{"compound": "W3GeSi5", "space_group": "#42", "method": "MS-B86bl", "remark": "doubtful: it includes the strain energy of another functional's geometry", "heat of formation [eV/atom]": -0.2}
{"compound": "K2BeO2", "space_group": "P21/c", "method": "HLE16", "calculated bandgap energy [eV]": 5.0}